Calculated properties

compound & theory & remark & d-band center of surface-layer Ir relative to the Fermi level [eV] & d-band center of surface-layer W relative to the Fermi level [eV] \\
\hline
iridium (111) surface with a quarter of its top-layer atoms replaced by tungsten & r2SCAN+rVV10 & the program warned about an electronic state; the added element's arrangement is assumed & -2.29 & -0.55 \\